Simulation summary

Task: estimate the r2SCAN result for the (010) surface of BaY4Si5O17 (P21/m).
Answer: surface energy per unit area 1.18 J/m²

Q: What does r2SCAN give for a (100) slab of orthorhombic Cu2InS3 (copper indium sulfide) (Fdd2, No. 43)?
A: The surface energy per unit area is 0.54 J/m².

Task: estimate the r2SCAN result for the hexagonal MoSi2(11-21) surface.
Answer: surface energy per unit area 2.08 J/m²

Task: estimate the r2SCAN+rVV10 result for a (321) slab of cubic Ca4S3 (calcium sulfide) (I-43d, No. 220) (remark: perhaps lowered by a distortion).
Answer: surface energy per unit area 0.35 J/m²

Q: What does r2SCAN give for a (11-1) slab of monoclinic V5C2 (vanadium carbide) (C2/m, No. 12)?
A: The surface energy per unit area is 3.01 J/m².

Task: estimate the r2SCAN result for a (10-10) slab of hexagonal V3GaC2 (vanadium gallium carbide) (P6_3/mmc, No. 194).
Answer: surface energy per unit area 2.02 J/m²

Q: What does r2SCAN give for the hexagonal TaSi2(11-22) surface?
A: The surface energy per unit area is 2.29 J/m².

Task: estimate the r2SCAN result for a (011) slab of orthorhombic LaNi5Ge2 (lanthanum nickel germanide) (Immm, No. 71) (spin-restricted).
Answer: surface energy per unit area 1.47 J/m²

Task: estimate the r2SCAN result for a (130) slab of orthorhombic Pr2O2(CO3) (Fmm2, No. 42).
Answer: surface energy per unit area 1.00 J/m²

Task: estimate the r2SCAN result for the monoclinic Ca2GaGeN(100) surface (P2_1/m, No. 11).
Answer: surface energy per unit area 0.75 J/m²

Q: What does r2SCAN give for a (111) slab of monoclinic Hf3ZrN (hafnium zirconium nitride) (Cm, No. 8)?
A: The surface energy per unit area is 2.13 J/m².

Task: estimate the r2SCAN result for the orthorhombic Ni-Cu compound Ni7Cu5(010) surface (Pmm2, No. 25).
Answer: surface energy per unit area 2.17 J/m²